Simulation summary

Q: What does HSE12+SOC give for Rb2MgClBr3 (Immm)?
A: The me* is 0.35 m₀.

Q: What does optB88-vdW give for Sn4SeSTe2 (Pm)?
A: The me* is 0.20 m₀.

Q: What does PBEsol give for H2 Sr2 Te1 (No. 139) (remark: doubtful)?
A: The me* is 0.37 m₀.

Task: estimate the r2SCAN+rVV10 result for ordered ScSbSe0.5S2.5 (No. 6).
Answer: me* 0.72 m₀

Q: What does rVV10 give for a 2D sheet of F2 Mn1 O6 S2 (No. 147) (2L) (remark: doubtful)?
A: The me* is 7.25 m₀.

Task: estimate the TASK result for S5 Se3 (No. 1).
Answer: me* 0.57 m₀

Task: estimate the rev-vdW-DF2 result for PtS2 (R-3m) (remark: doubtful).
Answer: me* 0.30 m₀

Q: What does LDA give for CaBi2O6 (P-31m)?
A: The me* is 0.27 m₀.

Q: What does HSE06 give for Ag2CdI4 (I-42m)?
A: The me* is 0.28 m₀.

Q: What does mBJ give for Al2 S1 Se1 Te1 (No. 9)?
A: The me* is 0.50 m₀.

Task: estimate the r2SCAN result for ordered Al0.75Ga0.25O (No. 5) (remark: doubtful).
Answer: me* 0.87 m₀

Q: What does r2SCAN give for Hf1 O4 Sn1 (No. 30)?
A: The me* is 0.45 m₀.

Q: What does r2SCAN give for Mg1 Se4 Si1 Tl2 (No. 121)?
A: The me* is 0.31 m₀.

Task: estimate the r2SCAN+rVV10 result for Hf1 O4 Si1 (No. 109).
Answer: me* 1.41 m₀

Task: estimate the HISS result for Ag1 B1 S2 (No. 4).
Answer: me* 1.51 m₀

Q: What does HLE16 give for Al2 Ga1 P2 Sb1 (No. 119) (remark: doubtful)?
A: The me* is 0.18 m₀.